First-principles data

## H4Hg2N2BrCl (#25), (001) in-plane biaxial strain of +2.4%, no out-of-plane cell relaxation
r²SCAN results
harmonic average of the effective mass of holes over crystal directions: 0.928 mₑ
strain energy: 3.558 meV/atom
mean in-plane stress σ∥ (positive = tensile): 1.670 GPa

## ordered NbPd2In0.5Ga0.5 (#47)
GAM results
theoretical band gap Eg: 0.00 eV

## Mn6NiAs2 (#189)
SevenNet-l3i5 (machine-learned potential) results
formation energy from the elements: -0.04 eV/atom

## Ca2Cu3Ga (R-3m)
SevenNet-l3i5 (machine-learned potential) results
lowest Γ-point phonon frequency excluding acoustic modes (imaginary reported as negative): 85.65 cm-1